According to RPBE//r²SCAN+rVV10, the reaction Ge (adatom) + Si (top layer) → Ge (top layer) + Si (adatom) (incorporation of an adatom) on clean strained-Si (001) surface (2×1, −1.5% in-plane strain) (in-plane supercell area 2.29 nm²) (remark: not checked against measurements) has an incorporation energy (negative if favourable) of 0.06 eV. At the HSE06-D3(BJ)//r²SCAN+rVV10 level, the reaction Ga (adatom) + In (top layer) → Ga (top layer) + In (adatom) (incorporation of an adatom) on clean InN(11$\bar{2}$0) surface (in-plane supercell area 1.40 nm²) (remark: not checked against measurements; includes a rearrangement of the surface; its electronic state is in doubt) shows an incorporation energy (negative if favourable) of -1.49 eV.